Computed values

With r²SCAN, we obtain for PrScPt in I4/mmm, tetragonal a formation enthalpy of -0.95 eV/atom. Calculations on SnGeS₂ in P2/m, monoclinic with rev-vdW-DF2 yield a net magnetic moment μ of 0.00 μB/atom. With DD-RSH-CAM, with the vacuum from r2SCAN+rVV10, we obtain for a (010)-oriented PbVO₃Cl surface in Pca2₁, orthorhombic an ionisation energy (DD-RSH-CAM) of 8.25 eV and a DD-RSH-CAM electron affinity of 4.94 eV. With r²SCAN, we obtain for Hf₄Ni₅Sn₄ in P4̄3m, cubic (remark: the magnetic order is undecided) a net magnetic moment μ of 0.02 μB/atom. With PET-MAD, on a structure that it relaxed and DFT didn't, we obtain for the (103) surface of NdNi2Ge2 in I4/mmm a MLIP adsorption energy E_ads of H at the MLIP-relaxed geometry of -0.08 eV, a MLIP adsorption energy E_ads of C at the MLIP-relaxed geometry of 2.48 eV and a ΔE_ads of CH₃ (ML potential for both geometry optimisation and energy) of 0.48 eV. With r²SCAN, we obtain for TmIn3 in Pm-3m (remark: 4f moments left out) a net magnetic moment μ of 0.00 μB/atom. With r²SCAN, we obtain for Ti4NbGe3 in P-31m a formation enthalpy of -0.71 eV/atom. Calculations on Si: silicon with 3 N added and 1 Si removed, in charge state +1, structure 58a7dc with PBEsol yield an energy relative to the starting structure of -1.42 eV. In the lab, NaBH4 (Fm-3m) shows a formation enthalpy of -0.33 eV/atom. With r²SCAN, we obtain for tetragonal NaBH₄ in P4₂/nmc, tetragonal a formation enthalpy of -0.38 eV/atom. Calculations on LaRh3B2 in P6/mmm (compare: mixture) with LDA against the same mixture yield an energy above the competing phase assemblage in the local-density approximation of -8 meV/atom. Calculations on Na2HfO3 in C2/c with HSE yield a calculated band gap of 6.38 eV. Calculations on La3Tl5 in Cmcm with r²SCAN yield a V/N of 30.2 Å³/atom.